First-principles data

shorted metal-ferroelectric-metal structure of Pca2_1 Hf0.5Zr0.5O2(001) with O-terminated IrO2(100) as top and bottom electrodes, 8 cation planes thick, ordered alloy, rutile IrO2 strained to fit the film, abrupt single-domain model, polarization counted from cubic fluorite, at the interface that the polarization points toward by r2SCAN+rVV10 (remark: not checked against measurements; the film became distorted at an interface; the film reconstructed here) -> distance from the film's outermost cations to the electrode's first plane 1.56 Å, buckling of the electrode's first plane 0.50 Å, Bader charge of the nearer half of the electrode -2.06 e/nm², mean Bader charge of the film's outermost O -1.14 e, greatest height of the film's O beyond its outermost cations 1.25 Å
reaction PhEt* → cyclo[C(CHCH3)CHCHCHCHCH]* + H* on Ru(10-11), PhEt: ethylbenzene by rev-vdW-DF2 -> C-H distance in the transition state (breaking bond) 1.44 Å, magnitude of the transition state's imaginary frequency (rigid slab) 720 cm-1, net Bader charge on the adsorbate in the transition state -0.59 e, zero-point correction to the forward barrier -0.11 eV
Al diffusion along the coincidence interface of Cu(111) with N-terminated WC-type TaN(0001), matched at 4:3 surface cells, rotated by 30°, TaN strained by -0.6% and -0.6% by r²SCAN (remark: this method missed its lab check; an idealized interface) -> migration barrier of the pair of substitutional Al and a vacancy on Cu sites (along [-101]) 0.82 eV, migration barrier of the pair of substitutional Al and a vacancy on Cu sites (along [1-21]) 0.82 eV
Si0.5Ge0.5(100)-(2×1) with one F per dimer atom, etch step (*Ge)(*GeF)(*Si)SiF + HF(g) → (*Ge)(*Si)SiF2 + *GeHF (HF breaking the Si-Ge dimer bond), one Si at the site coordinated before the step to F at 1.59 Å, Si at 2.36 Å and Ge at 2.39 and 2.47 Å, 1.22 nm² simulation cell by r2SCAN+rVV10 (remark: one random arrangement of the alloy) -> Si-F distance at the transition state (a bond that the reaction forms) 1.91 Å, Ge-H distance at the transition state (a bond that the reaction forms) 2.17 Å, F-H distance at the transition state (a bond that the reaction breaks) 0.99 Å, Si-Ge distance at the transition state (a bond that the reaction breaks) 3.05 Å, lower bound on the transition state's imaginary frequency 300 cm-1